Simulation summary

compound; system; theory; remark; result
PH3 adsorbed on Si(111), with one OH on each top Si atom; coverage 0.87 per nm², intact; ωB97M-V//r2SCAN+rVV10; "not checked against measurements; an idealized termination"; electronic adsorption energy ΔE_ads, exothermic negative -0.29 eV
SiCl2F2 adsorbate on the Co/Si-terminated CoSi2(110) facet; -; RPBE//rev-vdW-DF2; the same calculation in rev-vdW-DF2 missed its lab check; "adsorbate binding energy (negative = attractive) 0.19 eV; energy of formation from HF(g), SiH4(g), HCl(g) and H2(g) -3.50 eV"
CH3OH adsorbed on Ru(0001) with a precoverage of 2.0 CH2CHCHCH2 nm⁻²; in-plane cell area 1.02 nm²; RPBE//rev-vdW-DF2; the same calculation in rev-vdW-DF2 missed its lab check on clean surfaces; adsorbate binding energy (negative = attractive) 0.16 eV
H2 adsorbed on Si-terminated PtSi(011) (axes b < a < c) with 15.8 Si per nm² adsorbed beforehand; in-plane cell area 1.58 nm²; rev-vdW-DF2; "this method missed its lab check on clean surfaces; the search may have missed a lower arrangement of the layer"; adsorbate binding energy (negative = attractive) -0.07 eV
chd adsorbed on Mo(110) precovered with 10.7 F per nm²; 1.12 nm² cell, chd: 1,3-cyclohexadiene; rev-vdW-DF2; "this method missed its lab check on clean surfaces; the layer rearranges into a higher form than its reference, and a lower one may exist; the layer has a lower arrangement that the search missed"; "adsorbate binding energy (negative = attractive) -2.22 eV; weakening of adsorption relative to the clean surface (positive if weaker) 0.45 eV"
H2 adsorbed on a silicon-terminated NiSi2(111) slab precovered with 7.8 hydrogen atoms per nm²; in-plane cell area 1.15 nm²; r2SCAN+rVV10//rev-vdW-DF2; the same calculation in rev-vdW-DF2 missed its lab check on clean surfaces; "adsorbate binding energy (negative = attractive) -0.03 eV; weakening of adsorption relative to the clean surface (positive if weaker) 0.01 eV"
adsorbed AlI3 on IrAl(110) (mixed Al/Ir termination, F precoverage 9.8 nm⁻²); in-plane cell area 1.02 nm²; r2SCAN+rVV10//rev-vdW-DF2; "the same calculation in rev-vdW-DF2 missed its lab check on clean surfaces; the surface itself rearranges; the layer rearranges into a higher form than its reference, and a lower one may exist; an adsorbate has partly split; it may split as it lands; a ligand has nearly left the adsorbed molecule; the layer has a lower arrangement that the search missed; the search may have missed a lower arrangement of the layer; may include a further rebuilding of the surface"; adsorbate binding energy (negative = attractive) -3.98 eV
Rh(acac)(CO)2 adsorbed on Rh(111) precovered with 5.1 C2H5 per nm²; 1.57 nm² cell, acac: acetylacetonate; rev-vdW-DF2; this method missed its lab check on clean surfaces; "adsorbate binding energy (negative = attractive) -1.65 eV; weakening of adsorption relative to the clean surface (positive if weaker) 1.62 eV"
MeCpH adsorbed on Ir(100); MeCpH: 1-methylcyclopentadiene; r2SCAN+rVV10//rev-vdW-DF2; the same calculation in rev-vdW-DF2 missed its lab check; "adsorbate binding energy (negative = attractive) -3.50 eV; ΔEf [CH4(g)/H2(g) reference] 3.81 eV"
CH2F2(ads) on bare monoclinic-phase HfO2(-111); not dissociated, surface concentration 0.76E14 cm-2; HSE06-D3//r2SCAN+rVV10; not checked against measurements; electronic adsorption energy ΔE_ads, exothermic negative -0.70 eV
AlH3(N(CH3)3) adsorbed on Al/Ni-terminated NiAl(110) precovered with 0.6 iPr-amd per nm²; 1.64 nm² cell, iPr-amd: N,N'-diisopropylacetamidinate; r2SCAN+rVV10//rev-vdW-DF2; the same calculation in rev-vdW-DF2 missed its lab check on clean surfaces; adsorbate binding energy (negative = attractive) -2.26 eV
AlH2(N(CH3)2) adsorbed on Al/Cu-terminated θ-CuAl2(101); -; RPBE//rev-vdW-DF2; the same calculation in rev-vdW-DF2 missed its lab check; "adsorbate binding energy (negative = attractive) -1.04 eV; E_f (vs. Al(s), CH4(g), NH3(g), H2(g)) 1.72 eV"